Simulation summary

- SrCoAsO₆ [#149], (112̄0) surface plane, 4.9 Å thick: GAM net magnetic moment μ 0.22 μB per atom
- Ti2Co3Ga [P-3m1], (10-10) surface, 7.1 Å film: r²SCAN (remark: doubtful) net magnetic moment μ 0.39 μB per atom
- Cs₂Rh₂NiS₄, (110)-oriented film, thickness: approx. 8 Å, indexing: ordered cell: r²SCAN net magnetic moment μ 0.08 μB per atom
- platinum (Pt), (111)-oriented film, about 9 Å thick, with cobalt in place of the outermost platinum: WC net magnetic moment μ 1.16 μB per atom
- MnNi₃Ga, (110)-oriented film, ca. 8 Å thick, in the ordered crystal's own setting, outermost Ni sites occupied by Pd: PBEsol net magnetic moment μ 0.78 μB per atom
- Li₂NiO₂, (0001)-oriented film, ≈10-Å-thick layer: LDA net magnetic moment μ 0.40 μB per atom
- RuCoCu, (101̄0)-oriented film, about 9 Å thick, with palladium in place of the outermost copper: PBEsol net magnetic moment μ 0.57 μB per atom
- CoPt2Pd [P4/mmm], (110) surface, 7.6 Å film: HSE06 (remark: doubtful: the run may have ended in a false, metastable or unconverged electronic or spin state) net magnetic moment μ 0.75 μB per atom
- CrMoAs2 [Pmc21], (110) surface, 11.6 Å film: r²SCAN (remark: doubtful) net magnetic moment μ 0.49 μB per atom
- HfZrRuCo [#216]: HSE06 net magnetic moment μ 0.28 μB per atom
- Fe3Co2Pt4 [C2/m], (001) surface, 15.0 Å film: BEEF-vdW net magnetic moment μ 1.56 μB per atom
- Pd4Ni [I4/mmm]: PBEsol (remark: doubtful: two programs disagree under PBEsol) net magnetic moment μ 0.41 μB per atom